Calculations on the aqueous reaction H3PO4 + Si(OH)3(OHfF3) → P(O)(OH)2(OHfF3) + Si(OH)4 (undissociated molecules at 1 mol/L in pure water, no explicit solvent) with r2SCAN-D4/SMD//B3LYP-D4 (remark: checked against only a few measurements) yield a ΔG of reaction (25 °C) of -3.0 kJ/mol.
Calculations on a-InGaZnO$_4$ containing one V_O (cooling rate = 270 K/ps) (168-atom supercell, sample 6, E$_F$ at the CBM, referenced to ½O$_2$) with HSE06 (relaxed in HSE06) (remark: a learned potential made the glass; not checked against measurements) yield an E$_f$ at the most stable site (q = +2) of 2.04 eV and an E$_f$ at the most stable site (q = 0) of 2.33 eV.
Calculations on an In atom (bonded to 6 O at 2.10 to 2.43 Å) (the higher in coupling of 2 such) in amorphous indium-gallium oxide (2:1 In:Ga) (non-defective cell, melt-quench realization 1) with LAK on r2SCAN geometries (remark: such values missed their lab check, which had only other elements; a learned potential made the glass) yield a ¹¹⁵In quadrupole coupling C_Q (eQV_zz/h) of -168 MHz.
With optB88-vdW//rev-vdW-DF2, we obtain for CHOH(a) → CH(a) + OH(a) on the nickel (111) surface (remark: not checked against measurements) a surface reaction energy ΔE, each adsorbate in its own cell of -0.85 eV.
With r2SCAN-D4//ωB97X-D3(BJ), we obtain for the gas-phase dissociative electron attachment e⁻ + CH2ClI → CH2I⁻ + Cl (remark: not checked against measurements) a thermodynamic energy threshold E$_{thr}$ at 0 K of 2.26 eV.
With RPBE + transition-state theory with r2SCAN vibrations, we obtain for Al2Y (Fd-3m) (stoichiometric crystal) (remark: the same calculation in r2SCAN missed its lab check on diffusion in compounds; a lower path may exist) an activation energy for net-transport (not tracer) diffusion of Al at 300 °C of 2.32 eV, a lg D of Al at 100 °C, mass-transport diffusivity rather than tracer diffusivity, D in cm² s⁻¹ of -32.2, a lg D of Al at 300 °C, mass-transport diffusivity rather than tracer diffusivity, D in cm² s⁻¹ of -21.2 and a lg D of Al at 400 °C, mass-transport diffusivity rather than tracer diffusivity, D in cm² s⁻¹ of -18.2.
With B2GP-PLYP-D3(BJ)//ωB97X-D3(BJ), we obtain for the gas-phase dissociative electron attachment e⁻ + MoCp2H2 → MoCp2H + H⁻ (remark: not checked against measurements) a thermodynamic energy threshold E$_{thr}$ at 0 K of 2.38 eV.
Calculations on anatase TiO2 with 2 In for Ti and 2 Cl for O in 8 formula units (lowest arrangement found, stress-free, space group Cm, the ideal anatase cell's axes a ≤ b) with DFT (LDA) (remark: not checked against measurements; the anatase cell is probably only metastable; includes local shifts around the defects) yield a mean polar off-centring of titanium along the a axis of 0.000 angstrom, an average polar displacement of Ti along b of 0.252 angstrom, a mean Ti polar displacement along the c axis of 0.018 angstrom and an ionic polarization calculated from formal charges of 27.3 μC cm⁻².